We ran PBEsol on monoclinic Sr4AsSbBr2 [P2/m, monoclinic] and found that its hole mass (harmonic mean over directions) is 0.465 m_e, its shear modulus (Hill average) is 16.28 GPa, its Young's modulus (Hill average) is 40.78 GPa, its Poisson's ratio (Hill average) is 0.253 and its longitudinal speed of sound in a polycrystal is 3.360 km/s.
We ran r2SCAN on tetragonal CoNi2Ru [I4/mmm, tetragonal] and found that its density is 10.36 g/cm³, its mean distance to the nearest neighbour is 2.482 Å, its lattice constant a is 3.530 Å, its lattice constant c is 14.27 Å, its mean distance from Ni to its 12 nearest neighbours is 2.513 Å and its mean distance from Ru to its 12 nearest neighbours is 2.506 Å.
We ran HSE06 on rhombohedral In5Ga2P3As4 [R3m, rhombohedral] and found that its mean electron mass is 0.06 electron masses.
When rhombohedral In5AsSb4 [R3m, rhombohedral] (on the lattice of Ga5AsSb4) is calculated with HSE06, the theoretical smallest direct gap is 0.362 eV.